DFT results

## SnGeSbGaTe5 [P3m1]
HSE06 results
computed band gap: 0.0 eV